When zinc-blende ZnO is calculated with GW (G₀W₀@PBE), the calculated band gap is 1.81 eV. Experiment gives it a band gap of 3.27 eV (zinc blende). When a 2D form of LaI2 is calculated with PBE+D3, the calculated band gap is 0.00 eV. We ran HSE on cubic perovskite KNiF3 (-0.8% (001) biaxial strain) (remark: doubtful) and found that its calculated band gap is 0.00 eV. In experiments on unstrained KNiF3 (cubic perovskite, Pm-3m), the band gap is 6.2 eV (approximate value). When cubic CsGeI3 (using the RbGeI3 cell parameters) is calculated with LDA, the calculated band gap is 0.22 eV. When unstrained CsGeI3 (R3m) is measured, the band gap is 1.53 eV. We ran HSE06@PBE on orthorhombic AlTaO4 (space group #65) (+2% (100) biaxial strain) and found that its calculated band gap is 3.86 eV. We ran PBE+D3(BJ) on 1T-HfS2 (space group P-3m1) (+2% uniaxial strain along [1-100]) and found that its calculated band gap is 0.86 eV. Measurements on unstrained HfS2 (P-3m1) find a band gap of 1.96 eV. We ran GGA-PBEsol on hexagonal LaNi4Cu (space group #187) and found that its calculated band gap is 0.00 eV. Measurements on LaNi4Cu (Haucke compound, P6/mmm) find a band gap of 0 eV (a metal, no gap). We ran GLLB-SC on orthorhombic ordered Ge1.5Si1.5N4 (space group #44) (+2% (001) biaxial strain) and found that its calculated band gap is 3.71 eV.